At the DFT-HSE06 level, a neutral B interstitial in Au3In4 (C2/m) (28-atom cell) shows an electronic DOS in a window of about ±0.4 eV centered on the Fermi energy of 0.304 states/eV per atom.

According to rev-vdW-DF2, the (101) surface of Cu4RuY5 (P4/mmm) (film 10.0 angstroms in thickness) (remark: doubtful: it includes the strain energy of another functional's geometry) has a surface energy of 1.60 J/m^2.

According to r2SCAN+rVV10, a Sb-on-Si substitution (Sb(Si)) (site 1 of 2) in C4MoSiTi2 (P3m1) (1/6 substitution) (remark: doubtful: it includes the strain energy of another functional's geometry) has an energy of substitution of 2.06 eV.

According to DFT-r2SCAN, orthorhombic CaO3V has an electronic DOS in a window of about ±0.4 eV centered on the Fermi energy of 0.403 states/eV per atom.